Calculated properties

Within DFT (PBEsol), monoclinic ordered Al0.25Ga0.75P0.25Sb0.75 (space group Pm, monoclinic) is found to have a highest zone-centre vibration of the computed cell of 380.3 cm⁻¹ and an energy of mixing from Ga4PSb3 and Al4PSb3 in the Amm2 structure of 1.780 meV/atom.
rhombohedral ordered Ba0.5Sr0.5TiO3 (space group R3m, rhombohedral) was studied in DFT (PBE), where its highest zone-centre vibration of the computed cell equals 776.0 cm⁻¹.